DFT results

1. carbon replacing silicon at the interface between NiSi2(110) and Si(110), 1.59×10¹⁴ per cm²: DFT-HSE06 (remark: another sort of site lies lower; an idealized interface; the same calculation in r2SCAN failed its lab check) dopant segregation energy (interface minus Si bulk) -0.30 eV, interfacial segregation energy relative to bulk NiSi2 -2.95 eV, transfer energy from bulk Si to bulk NiSi2 2.65 eV, ΔφBn, doped minus clean interface 0.05 eV
2. Si/Si0.75Ge0.25(001) heterostructure with Pb replacing an interfacial Ge or Si atom, 0.83×10¹⁴ per cm²: DFT-r2SCAN (remark: the alloy is an ordered stand-in) interfacial segregation energy relative to bulk Si0.75Ge0.25 -0.02 eV, dopant segregation energy (interface minus Si bulk) -0.03 eV, shift of ΔEv and ΔEc (Si − Si0.75Ge0.25) 0.00 eV
3. substitutional Se on the Ge site at the GaAs/Ge(110) interface, 1.46×10¹⁴ per cm²: DFT-HSE06 dopant segregation energy (interface minus Ge bulk) -0.43 eV, shift in band alignment of GaAs with respect to germanium 0.41 eV
4. La substituting for Ni at the NiSi(101)/Si(111) interface, 1.95×10¹⁴ per cm²: DFT-r2SCAN (remark: another sort of site lies lower; a lone dopant may differ; an idealized interface; this method failed its lab check) interfacial segregation energy relative to bulk NiSi -3.84 eV, ΔφBn, doped minus clean interface -0.32 eV
5. (10-10)-oriented TaSi2 contact on (001)-oriented silicon, with boron substituted for silicon at the interface, 1.12×10¹⁴ per cm²: DFT-r2SCAN (remark: a nearly equal site gives another shift; the contact is strongly strained; the reference site may not be converged; an idealized interface; this method failed its lab check) dopant segregation energy (interface minus Si bulk) -0.66 eV, interfacial segregation energy relative to bulk TaSi2 -0.71 eV, transfer energy from bulk Si to bulk TaSi2 0.06 eV
6. In incorporated on Ge or Si sites at the boundary between the Si0.75Ge0.25 layer and the underlying Si(110), 1.19×10¹⁴ per cm²: DFT-r2SCAN (remark: the alloy is an ordered stand-in) dopant segregation energy (interface minus Si bulk) -0.11 eV, interfacial segregation energy relative to bulk Si0.75Ge0.25 0.02 eV, transfer energy from bulk Si to bulk Si0.75Ge0.25 -0.12 eV
7. (001)-oriented TiSi contact on (111)-oriented silicon, with indium substituted for silicon at the interface, 1.95×10¹⁴ per cm²: DFT-r2SCAN (remark: a nearly equal site gives another shift; the contact is strongly strained; an idealized interface; this method failed its lab check) dopant segregation energy (interface minus Si bulk) -0.88 eV, interfacial segregation energy relative to bulk TiSi -0.96 eV, transfer energy from bulk Si to bulk TiSi 0.08 eV
8. GaAs/Ge(110) interface containing Li interstitials, 1.46×10¹⁴ per cm²: DFT-HSE06 dopant segregation energy (interface minus Ge bulk) -0.01 eV, interfacial segregation energy relative to bulk GaAs -0.10 eV, transfer energy from bulk Ge to bulk GaAs 0.09 eV
9. interfacial Cl interstitial, NiGe(212) on Ge(001), 1.55×10¹⁴ per cm²: DFT-r2SCAN (remark: another sort of site lies lower; the contact is strongly strained; an idealized interface; this method failed its lab check) dopant segregation energy (interface minus Ge bulk) -2.08 eV, interfacial segregation energy relative to bulk NiGe -3.16 eV, transfer energy from bulk Ge to bulk NiGe 1.08 eV
10. Zr substituting for Ni at the NiSi(010)/Si(001) interface, 1.69×10¹⁴ per cm²: DFT-r2SCAN (remark: another sort of site lies lower; a nearly equal site gives another shift; a lone dopant may differ; an idealized interface; this method failed its lab check) interfacial segregation energy relative to bulk NiSi -1.72 eV, ΔφBn, doped minus clean interface 0.08 eV
11. Si/Si0.75Ge0.25(001) heterostructure with Ga replacing an interfacial Ge or Si atom, 1.66×10¹⁴ per cm²: DFT-HSE06 (remark: the alloy is an ordered stand-in) interfacial segregation energy relative to bulk Si0.75Ge0.25 0.01 eV, dopant segregation energy (interface minus Si bulk) -0.15 eV, partitioning energy (bulk Si minus bulk Si0.75Ge0.25) 0.16 eV
12. H interstitial at the Au(001)/β-Ga2O3(100) interface, 2.83×10¹⁴ per cm²: DFT-HSE06 (remark: a lone dopant may differ; an idealized interface; the same calculation in r2SCAN failed its lab check on Si and Ge) segregation energy from bulk β-Ga2O3 -1.31 eV, dopant segregation energy (interface minus Au bulk) -0.64 eV, partition energy (inside Au less inside β-Ga2O3) -0.67 eV, ΔφBn, doped minus clean interface 0.20 eV